Simulation summary

## Amm2 KNbO3(010) on Pnma YFeO3(001)
r2SCAN+rVV10 with HSE06 band edges results
valence offset (film less substrate): -1.17 eV
conduction offset (film less substrate): -1.51 eV

## R-3m RbYS2(0001) on R-3c Al2O3(0001)
r2SCAN+rVV10 with HSE06 band edges results
valence offset (film less substrate): 2.53 eV
conduction offset (film less substrate): -2.45 eV

## titanium nitride (100) contact to 1L-PbI2
r2SCAN+rVV10 with HSE06 band edges results
remark: this method failed a lab check: a barrier's change between two contacts, against spectra
hole barrier: 3.185 eV

## amorphous Hf0.6Nb0.4O2.2 on 4H-SiC
dielectric-dependent PBE0 results
remark: a learned potential made the glass
calculated insulator gap: 5.515 eV